Compound	Space group	Functional	Remark	Highest optical phonon frequency at Γ [cm^-1]
Heusler Co2MnSi	Fm-3m	LDA	without LO-TO splitting	334
CsH2SbO4	P2_1	PBE	without LO-TO splitting	2390